Compound	Space group	Case	Theory	Remark	Result
Co2CaSb2	I4/mmm, No. 139	-	HSE06	-	DOS near EF (about ±0.2 eV) 0.377 states/eV per atom; spin polarisation near the Fermi level -50.07 %; max. atomic spin moment ms 1.701 μB
Au5Sc(10-10)	P-62m, No. 189	17.3 Å slab	r2SCAN+SOC	-	DOS near EF (about ±0.2 eV) 0.461 states/eV per atom
CdSiPAs	I212121, No. 24	Bi on the As site, 25% Bi doping	HSEsol+SOC	-	calculated largest Eg near the Fermi energy 1.155 eV; calculated HOMO-LUMO gap 1.155 eV
AlHf2C MAX phase(10-10)	P63/mmc, No. 194	11.2 Å slab	vdW-DF3-opt2	-	DOS near EF (about ±0.2 eV) 0.550 states/eV per atom
ordered CoGa0.8Al0.2(101)	P4/mmm, No. 123	11.1 Å slab	r2SCAN	doubtful	DOS near EF (about ±0.2 eV) 0.402 states/eV per atom; spin polarisation near the Fermi level 21.39 %; max. atomic spin moment ms 1.821 μB
PdBa4SeI2	P2/m, No. 10	neutral Se-on-I antisite defect (site 1 of 2), 32-atom simulation cell	r2SCAN+SOC	-	DOS near EF (about ±0.4 eV) 0.640 states/eV per atom
GaIn2Bi2SbSe9	Cm, No. 8	-	r2SCAN+D4	doubtful: it includes the strain energy of another functional's geometry	formation energy from the elements -0.49 eV atom⁻¹
ordered In0.5Ga0.5S	Cm, No. 8	-	r2SCAN+D3(BJ)	doubtful: it relaxed to a cell whose proportions differ from the given one's by over 8%	directional harmonic mean hole mass ⟨1/mh*⟩⁻¹ 0.453 m_e
CuWTi	P4/nmm, No. 129	-	BEEF-vdW	-	calculated Eg 0.00 eV
Pt9TiSc2	P4/mmm, No. 123	neutral Pt vacancy defect (site 2 of 4), 24-atom simulation cell	HSE06	-	DOS near EF (about ±0.4 eV) 0.400 states/eV per atom
ordered Mg0.2Cd0.8Se0.4Te0.6(010)	Cm, No. 8	6.7 Å slab	PBEsol+D3(BJ)	-	VBM depth below vacuum 5.41 eV
Cu2Nb(10-10)	P63/mmc, No. 194	4.2 Å slab	PBEsol	-	DOS near EF (about ±0.2 eV) 0.768 states/eV per atom
MoTi2S6	-	2D sheet	WC	doubtful: it includes the strain energy of another functional's geometry	formation energy from the elements -1.05 eV atom⁻¹
Al2V2O7	C2/c	(001) surface, 9.7 Å film	MGGAC	-	max. atomic spin moment ms 1.084 μB
Pd2AuSn4	C2/m	(110) surface, 11.2 Å film	r2SCAN	-	average distance from each atom to its closest neighbor 2.688 Å; slab thickness between the outermost nuclei 9.803 Å; separation of the closest pair of atoms 2.630 Å
Rb2NbSeCl5	I4mm	neutral Nb vacancy, 36-atom cell, from the pure elements	r2SCAN	-	formation energy 5.75 eV
Li4Ca3Si2N6	C2/m	neutral N interstitial, 30-atom cell	LDA	-	total spin moment per cell 1 μB; max. atomic spin moment ms 0.264 μB
Ru2ScKO6(100)	Imm2, No. 44	5.6 Å slab	PBEsol+DMFT	-	largest long-lived d-shell local moment in the paramagnetic state 1.536 μB; highest instantaneous on-site magnetic moment of the d electrons 2.002 μB
Cu4BaP2	C2/m, No. 12	As on the P site, sublattice concentration 1/10	PET-MAD-S 1.6 (machine-learned potential)	-	substitutional energy 0.25 eV
Rb2MgHF3	Immm	(100) surface, 8.1 Å film	HSE06	-	conduction band minimum below the vacuum level 0.59 eV
ordered Al0.25Ga0.75Te0.25S0.5Se0.25	Cm, No. 8	-	rev-vdW-DF2	-	mixing enthalpy with respect to P3m1 AlGa3Te3Se and P3m1 AlGa3S3Se 15.73 meV/atom
AlB2PAs2(100)	Imm2, No. 44	3.5 Å slab	PBEsol	-	surface energy σ 0.88 J/m^2
chalcopyrite MgSiAs2	-	Ca on the Mg site, sublattice concentration 1/16	r2SCAN	-	a-axis length 5.961 Å; unit-cell parameter c 10.62 Å; mean distance between the dopant and its 4 nearest neighbours 2.805 Å; volumetric strain based on volume per atom 0.802 %
Li3H3N2	Pm, No. 6	neutral N vacancy defect (4-fold site), 32-atom simulation cell, with respect to the elemental phases	PBEsol	-	formation energy 3.08 eV
Mg3STe2	Imm2, No. 44	-	evGW0@r2SCAN	-	calculated Eg 3.67 eV
In5Ga2PSb6	R3m	-	PBEsol	-	formation energy from the elements -0.07 eV atom⁻¹
ZnHg3Te4	P-43m	-	LDA	doubtful: it includes the strain energy of another functional's geometry	formation energy from the elements -0.18 eV atom⁻¹
PdPtMo	-	thin (110)-oriented layer, approximately 11 Å thick, indexed in the ordered unit cell, with Ag on the outermost Pd sites	HSEsol	-	workfunction 5.19 eV
ordered Hf0.75Zr0.25C	Pm-3m, No. 221	neutral C vacancy defect (next to 4 Hf and 2 Zr), 32-atom simulation cell, with respect to the elemental phases	mBEEF	doubtful: it includes the strain energy of another functional's geometry	formation energy 1.34 eV
Sr2GeNAs	P21/m, No. 11	-	PBEsol	-	atomic volume 23.0 Å3/atom
Sn4CuAuCo2(10-10)	P-3m1, No. 164	10.5 Å slab	EV93	-	DOS near EF (about ±0.2 eV) 0.748 states/eV per atom
chalcopyrite InCuTe2	-	Sc on the Cu site, sublattice concentration 1/8	r2SCAN	doubtful: the moment doesn't fit the electron count, so bands are partly filled on this k-mesh	total spin moment per cell 0.501 μB; max. atomic spin moment ms 0.220 μB